Simulation summary

Compound; Symmetry; Case; Theory; Result
L21 Zr₂TiAl; -; (110) face, t_film = 9.5 Å; PBEsol+DMFT; calculated band gap 0.00 eV
stannite Cu₂CdSnSe₄; No. 121; Sc_{Sn} defect, 1-in-4 replacement; HSE06; calculated gap between filled and empty levels 0.000 eV